LaYRuCu, (110) film, about 7 Å thick, with Ag for the outermost Cu | vdW-DF | electronic DOS in a window of about ±0.2 eV centered on the Fermi energy 0.714 states/eV per atom
CsRb2Cr3Se6 [Cm, monoclinic] | hybrid DFT (HSE06) | volume 25 Å3/atom
ZrTi6Sn4 [R-3m, rhombohedral], neutral Sn interstitial, 33-atom cell | DFT (r2SCAN) | electronic DOS in a window of about ±0.4 eV centered on the Fermi energy 0.863 states/eV per atom
TiNiAl2 [P3m1] | hybrid DFT (HSE06) (remark: doubtful: it includes the strain energy of another functional's geometry) | heat of formation -0.2 eV per atom
Rb2GeBr2I2 [I4/mmm, tetragonal], (001) slab, 9.1 Å film | hybrid DFT (HSE06) | ionization potential (IP) 5.1 eV
Pd2AuAgSn4 [P-3m1, trigonal] | SevenNet-l3i5 (machine-learned potential) | min. optical phonon freq. at Γ (imag. as negative) 38.21 cm^-1
Ca2Ir2GaSi [P4mm, tetragonal], neutral Si antisite on the Ga site, 24-atom cell, from the pure elements | hybrid DFT (HSE06) (remark: doubtful: it includes the strain energy of another functional's geometry) | E_form -0.5 eV
strontium metavanadate [C2/c, monoclinic], (001) slab, 5.6 Å film | hybrid DFT (HSE06) (remark: doubtful: it includes the strain energy of another functional's geometry) | surface energy γ 0.4 J m⁻²
Hf4InTe8 [R-3m, rhombohedral], neutral vacant In site, 52-atom cell | optB88-vdW | electronic DOS in a window of about ±0.4 eV centered on the Fermi energy 0.324 states/eV per atom
ScBi2S4Br [C2/m, monoclinic], neutral S antisite on the Bi site, 48-atom cell | hybrid DFT (HSE06) | calculated largest spacing between adjacent energy levels near the Fermi level 0.921 eV | calculated E_LUMO − E_HOMO 0.921 eV | M_tot per cell 1 μB | maximum local spin moment 0.206 μB
TaNiGe [Pnma], (010) surface, 3.7 Å film | r2SCAN+rVV10 | calculated bandgap energy 0.0 eV
Ir7SbSi10 [Cm, monoclinic], close pair | DFT (r2SCAN) (remark: doubtful: the cells may differ in a second way, such as a distortion that only some of them made, so their differences needn't come from the stated change) | electronic DOS in a window of about ±0.4 eV centered on the Fermi energy 0.176 states/eV per atom
TaW2 [P63/mmc] | LDA (VWN) | electronic DOS in a window of about ±0.4 eV centered on the Fermi energy 0.874 states/eV per atom
CdZn3Se3Te [P3m1, trigonal], (11-20) slab, 10.3 Å film | hybrid DFT (HSE06) | average nearest-neighbor distance ⟨d_NN⟩ 2.488 Å | film thickness measured between the outermost atomic centers 9.645 Å | shortest nearest-neighbor distance 2.376 Å
cubic perovskite RbUO3, Rb-site K, 1 in 8 | DFT (r2SCAN) | M_tot per cell 8 μB | maximum local spin moment 1.085 μB
Mg2ZnO3 [P2/m, monoclinic] | PBEsol+D3(BJ) (remark: doubtful: it includes the strain energy of another functional's geometry) | heat of formation -2.4 eV per atom
TaMn2S6 [C2/m] | v2-sregTM | calculated bandgap energy 0.0 eV
Ga3Al2P5 [C2, monoclinic], (100) slab, 4.3 Å film | r2SCAN+D3(BJ) | calculated minimum direct band gap 1.200 eV
Fr4RbBr5 [Immm], (100) surface, 5.1 Å film | HSEsol | EA 1.4 eV
RbICl [P-1], (100) surface, 13.7 Å film | DFT (r2SCAN) | calculated bandgap energy 2.2 eV
MgIrRhAl [F-43m, cubic], neutral vacant Al site, 32-atom cell | DFT (PBEsol) | electronic DOS in a window of about ±0.4 eV centered on the Fermi energy 0.505 states/eV per atom
KTl4Br5 [Immm, orthorhombic], Br-site S (site 1 of 3), 1 in 15 | DFT (PBEsol) (remark: doubtful: it relaxed to a cell whose proportions differ from the given one's by over 8%) | calculated largest spacing between adjacent energy levels near the Fermi level 1.878 eV | calculated E_LUMO − E_HOMO 0.000 eV
MgPb2SSe2 [Imm2, orthorhombic], (010) slab, 11.8 Å film | hybrid DFT (HSE06) | average nearest-neighbor distance ⟨d_NN⟩ 2.707 Å | film thickness measured between the outermost atomic centers 9.356 Å | shortest nearest-neighbor distance 2.619 Å
Ba3Mg2Cu2Sb4 [P-3m1, trigonal], neutral vacant Cu site, 44-atom cell | DFT (r2SCAN) (remark: doubtful: the moment doesn't fit the electron count, so bands are partly filled on this k-mesh) | M_tot per cell 0.555 μB | maximum local spin moment 0.055 μB